compound & case & method & remark & result \\
\hline
the reaction Zr(MeCp)(CH3)* → Zr(CH3)* + (MeCp)* on Al-terminated D023-ZrAl3(110) & - & optB88-vdW//rev-vdW-DF2 & the same calculation in rev-vdW-DF2 missed its lab check & Ea from the adsorbed reactant 2.34 eV \\
the reaction Ir(CH2CHCH2)3* → Ir(CH2CHCH2)2(CH2CHCH)* + H* on Ir(211) precovered with 5.5 H per nm² & 1.82 nm² cell & optB88-vdW//rev-vdW-DF2 & the same calculation in rev-vdW-DF2 missed its lab check on clean surfaces' barriers; the barrier may be too high, as the path starts above the reactants' lowest state & Ea from the adsorbed reactant 0.60 eV; TS energy shift, covered minus clean surface, gas-referenced 2.39 eV \\